Simulation summary

HSE06 predicts that a neutral C interstitial in SnGe2C (P-6m2, No. 187) (supercell size: 32 atoms) (remark: doubtful: the run may have ended in a false, metastable or unconverged electronic or spin state) has a net spin moment of the cell of 0.500 μB.
PBEsol predicts that a (110) slab of V3W6Cr2 (~8 Å thick, indexed on the ordered crystal's axes, outermost Cr replaced by Mo) has a work function of 4.59 eV.